Simulation summary

## ruthenium tetraphosphide (space group C2221)
LDA+U results
θD from elastic constants: 638.8 K

## MgNbN2 (space group R-3m)
r2SCAN results
cell parameter a: 3.053 Å
c-axis lattice parameter: 15.50 Å
mass density: 5.781 g/cc
average nearest-neighbor distance ⟨dNN⟩: 2.177 Å
mean separation ⟨d⟩ between niobium and its 6 closest neighbors: 2.168 Å